Computed values

crystal, symmetry, case, method, remark, result
Ca1 H4 Mg1, P21/m, "neutral point defect Ca_Mg, relative to the pure elements, supercell of 24 atoms", LDA, doubtful: it includes the strain energy of another functional's geometry, formation energy -1.90 eV
As2 Ga2 Hf1 Ti1(100), C2, 6.7 Å thin film, PBE, -, N(E) within ~0.2 eV of EF 0.670 states/eV per atom
Nb2 P3 Ta1, Cm, -, PBEsol, -, cell parameter a 11.77 angstrom; length of lattice vector b 3.313 angstrom; c-axis length 9.952 angstrom
Nb1 O8 Ta2 Ti1, C2/m, -, PBE, -, formation enthalpy -2.71 eV per atom